Calculated properties

orthorhombic Ta3Ru3AgAl [Pmm2, No. 25] | HSE06 | mean density of states in a window of roughly ±0.2 eV centred on EF 0.523 states/eV per atom
YbPt [Pm-3m] | TPSS | mean density of states in a window of roughly ±0.2 eV centred on EF 0.260 states/eV per atom | Fermi-surface average of vF 3.041 10⁵ m/s
rhombohedral SbGaSe2Te [R3m, No. 160], external pressure of 8 GPa | rVV10 (remark: doubtful: the average over energy may be far from the value at the Fermi level itself, and can even change the other way) | mean density of states in a window of roughly ±0.2 eV centred on EF 0.289 states/eV per atom
trigonal Ba2NiAg3Si2 [P3m1, No. 156] | PBEsol | mean density of states in a window of roughly ±0.2 eV centred on EF 0.443 states/eV per atom | Hill-averaged shear modulus GH 23.69 GPa | aggregate Young's modulus Y (VRH) 62.66 GPa | elastic constant C11 115.6 GPa | elastic constant C12 51.26 GPa | elastic constant C13 29.86 GPa
cubic ScPd3B [Pm-3m, No. 221], lattice parameters set to LaPd3B values | PBEsol+U | mean density of states in a window of roughly ±0.2 eV centred on EF 0.785 states/eV per atom
IrRhIn4 [P4/mmm] | LDA | mean density of states in a window of roughly ±0.2 eV centred on EF 0.532 states/eV per atom
CsKMgPb [Ama2] | SCAN+rVV10 | mean density of states in a window of roughly ±0.2 eV centred on EF 0.332 states/eV per atom
rhombohedral Al2B3N3Sb2 [R3m, No. 160] | rev-vdW-DF2 | mean density of states in a window of roughly ±0.2 eV centred on EF 0.218 states/eV per atom